Simulation summary

Compound	Case	Method	Remark	⁷¹Ga quadrupolar coupling constant C_Q [MHz]
amorphous InGaZnO4	Ga atom (bonded to 4 O; 3.22 Å from the defect) at an O vacancy holding one H (charge -1; as H on metal; the missing O was bonded to 2 In, 1 Ga and 1 Zn; nearest metals In at 2.1 Å, Ga at 2.1 Å, Zn at 2.2 Å, In at 2.3 Å and Zn at 3.3 Å)	LAK on r2SCAN geometries	such values missed their lab check; a learned potential made the glass; it may ionize in a larger cell; metals trap two of the electrons, and in HSE06 such forms are almost never as stable as charge +1	-20.2
amorphous Ga2O3	Ga atom (bonded to 5 O at 1.89 to 2.11 Å), defect-free, quenched sample 3	r2SCAN with semicore states	such values missed their lab check; a learned potential made the glass	19.3